PBEsol at r²SCAN's lattice run on 4H-SiC [P63mc], B on Si's site next to F on C's site, 4H polytype, charge +2, Cs symmetry finished: mean distance from B to 3 C neighbours (for the defect's B) = 1.627 Å, mean distance from F to 2 Si neighbours (for the defect's F) = 1.972 Å
DFT (r2SCAN) run on C [Fd-3m], boron–germanium complex (B(C)–Ge(C)), q = +1, C3v finished: mean distance from B to 3 C neighbours (for the defect's B) = 1.524 Å, net spin moment = 0 μB